Ca1 Mg2 Sb2 (space group P-3m1, #164)
functional: PBE
formation energy: -0.73 eV/atom

Be1 Cu4 Ti1 (space group R3m, #160)
functional: r²SCAN
formation energy: -0.10 eV/atom

Cs6 Fe2 O5 (space group C2/m, #12)
functional: r²SCAN
mass per unit volume: 4.91 g/cm3
energy above the convex hull of competing phases: -9 meV per atom
energy of cohesion: 3.53 eV/atom

potassium hypophosphite (space group C2/c, #15)
functional: PBE
formation energy: -1.33 eV/atom

Br3 K1 Mn1 (space group Pnma, #62)
functional: r²SCAN+U+rVV10
formation energy: -1.57 eV/atom

B6 Cr1 V1 W2 (space group Amm2, #38), no spin
functional: r²SCAN
formation energy: -0.42 eV/atom

Cu3 P1 S3 Se1 (space group P21, #4)
functional: r²SCAN
electronic dielectric permittivity εel (r2SCAN meta-GGA): 9.30

B8 Hg6 O15 (space group P2/c, #13), temperature: 300
functional: Boltzmann equation in PET-MAD, on a structure that the potential relaxed and DFT didn't
phonon ⟨Γ/ω⟩ at 300 K (MLIP, BTE): 20.6 %

beryllium chloride (space group I-43d, #220)
functional: r²SCAN
calculated Eg (direct): 7.30 eV

B2 Fe1 Mn2 (space group P4/mbm, #127)
functional: r²SCAN
net magnetization: 1.31 μB/atom

Cu1 Ga1 Hg2 Te4 (space group I-42m, #121)
functional: r²SCAN+rVV10
atomic volume: 30.6 Å³ per atom

Am2 Ba3 O5 Te1 (space group Pmmm, #47)
functional: r²SCAN
atomic volume: 22.4 Å³ per atom

Li3Co2VO6 (space group C2)
functional: r²SCAN+U
maximum on-site magnetic moment: 2.57 μB
μ_0M_s: 0.00 T
energetic preference for ferromagnetism over the lowest-lying alternative ordering: -2 meV per magnetic atom

LaFe2Si2 (space group I4/mmm)
functional: r²SCAN
net magnetization: 0.00 μB/atom

Ba4 La1 Li12 (space group Pmm2, #25)
functional: r²SCAN
mass per unit volume: 2.25 g/cm3
energy above the convex hull of competing phases: 50 meV per atom
energy of cohesion: 1.77 eV/atom
density of states at the Fermi level: 0.63 per eV per atom

LiBO2 (space group I-42d)
functional: DD-r²SCANH
offset of the lowest direct gap above the band gap computed with DD-r²SCANH: 0.05 eV

B1 Cs1 H4 O4 (space group I-4, #82)
functional: PBE
mass per unit volume: 2.75 g/cm3
energy above the convex hull of competing phases: 20 meV per atom
energy of cohesion: 4.37 eV/atom

Ag1 Ge1 Sr1 (space group P-6m2, #187)
functional: r²SCAN
net magnetization: 0.00 μB/atom

Bi5 Ti1 Tm3 (space group P63/mcm, #193)
functional: r²SCAN+rVV10
atomic volume: 26.2 Å³ per atom

Cr1 F4 Li1 (space group P3, #143)
functional: r²SCAN
remark: the magnetic order is undecided
net magnetization: 0.17 μB/atom

Al2 Co1 Cr1 O6 (space group R3, #146)
functional: PBE
mass per unit volume: 4.80 g/cm3
energy above the convex hull of competing phases: 36 meV per atom
energy of cohesion: 5.68 eV/atom

Mg4SnTe2 (space group P3m1)
functional: HSE06
calculated energy gap: 1.11 eV

Au1 Eu1 P1 (space group P63/mmc, #194)
functional: r²SCAN
compression modulus: 77 GPa

cubic perovskite NaMoO3
functional: PBE
mass per unit volume: 4.69 g/cm3
energy above the convex hull of competing phases: 17 meV per atom
energy of cohesion: 5.37 eV/atom
density of states at the Fermi level: 0.22 per eV per atom